Simulation summary

Formula	Symmetry	Case	Functional	Remark	Result
CoPdSe₂	R-3m	+2.4% biaxial strain parallel to (0001)	PBE	-	DOS near E_F (about ±0.2 eV) 0.939 states/eV per atom; mean magnitude of the group velocity on the Fermi surface 2.377 10⁵ m/s; E(ε) − E(0) 7.044 meV per atom; average in-plane normal stress (+ tensile, − compressive) 2.425 GPa
Bi₂Ni₃Sn₂	Cm	-3% biaxial strain parallel to (010)	LDA	doubtful: the k-mesh, or the interpolation on it, may be too coarse	DOS near E_F (about ±0.2 eV) 0.425 states/eV per atom